[r2SCAN] AuBe5-type UNi5, neutral point defect V(Ni): change in net magnetic moment per vacancy = -0.93 Bohr magnetons
[r2SCAN] ZrCuGa2 (P4/mmm), (212) face: workfunction = 4.2 eV
[HSE06 with spin-orbit coupling where it matters, averaged at 300 K, over all directions] MgBeTe2 (I-42d): direction-averaged hole mass from HSE06 = 0.62 mₑ
[HSE06] Cu2HgSnTe4 (I-42m): calculated minimum direct band gap = 0.40 eV, calculated band gap with SOC = 0.15 eV